{"compound": "WTe2 (tungsten telluride)", "system": "sheet, with +1% equibiaxial strain applied in the sheet plane", "method": "HSE06", "E_vac − E_VBM [eV]": 5.00}
{"compound": "orthorhombic tridymite (silicon dioxide)", "space_group": "C2221, orthorhombic", "system": "(110) face, film 13.1 angstroms in thickness", "method": "r2SCAN", "E_vac − E_VBM [eV]": 6.71, "experimental value": "SiO2 (amorphous): ionisation energy 9.4 eV"}
{"compound": "CdHgSSe (11-20) surface", "space_group": "R3m, rhombohedral", "system": "film 6.3 angstroms in thickness", "method": "HSEsol", "E_vac − E_VBM [eV]": 6.09}
{"compound": "SnGeO4 (010) surface", "space_group": "Cmmm, orthorhombic", "system": "film 13.3 angstroms in thickness", "method": "HSE06@PBE", "E_vac − E_VBM [eV]": 8.81}
{"compound": "LiO4I", "space_group": "I41/a, tetragonal", "system": "sheet, 1 layer thick", "method": "PBE+D3(BJ)", "E_vac − E_VBM [eV]": 8.49}
{"compound": "wurtzite indium(III) phosphide (11-20) surface", "space_group": "P63mc, hexagonal", "system": "film 6.2 angstroms in thickness", "method": "PBE+D4", "E_vac − E_VBM [eV]": 5.51, "experimental value": "InP (phase not stated): ionisation energy 5.69 eV (photothreshold)"}
{"compound": "WMo2S3Se3", "space_group": "Cm", "system": "sheet, 2 layers", "method": "LAK", "remark": "doubtful", "E_vac − E_VBM [eV]": 5.09}
{"compound": "Hf2Zr3S10", "system": "sheet", "method": "PBE", "E_vac − E_VBM [eV]": 6.44}
{"compound": "Tl2O (thallous oxide)", "system": "sheet", "method": "r2SCAN", "E_vac − E_VBM [eV]": 5.01}
{"compound": "R-Nb2O5", "space_group": "C2/m", "system": "(100) surface, 6.5 Å film", "method": "HSE06@PBE", "E_vac − E_VBM [eV]": 7.07, "experimental value": "Nb2O5 (phase not stated): ionisation energy 7.79 eV"}
{"compound": "Ga2AlAs2Sb (11-20) surface", "space_group": "P3m1, trigonal", "system": "film 6.2 angstroms in thickness", "method": "r2SCAN", "E_vac − E_VBM [eV]": 5.23}
{"compound": "Sn2SbCl (11-20) surface", "space_group": "R-3m, rhombohedral", "system": "film 9.0 angstroms in thickness", "method": "WC", "E_vac − E_VBM [eV]": 4.08}
{"compound": "BiAs (bismuth arsenide)", "space_group": "R3m, rhombohedral", "system": "(11-20) face, film 12.6 angstroms in thickness", "method": "PBEsol", "E_vac − E_VBM [eV]": 4.55}
{"compound": "GaAlSb2 (11-20) surface", "space_group": "R3m, rhombohedral", "system": "film 4.3 angstroms in thickness", "method": "PBE", "E_vac − E_VBM [eV]": 4.91}
{"compound": "InGaAl2N4 (100) surface", "space_group": "I-4, tetragonal", "system": "film 9.2 angstroms in thickness", "method": "HSE06@PBE", "E_vac − E_VBM [eV]": 5.47}
{"compound": "β-ZnP2", "space_group": "P21/c", "system": "(001) surface, 11.2 Å film", "method": "HSE06@PBE", "E_vac − E_VBM [eV]": 5.59}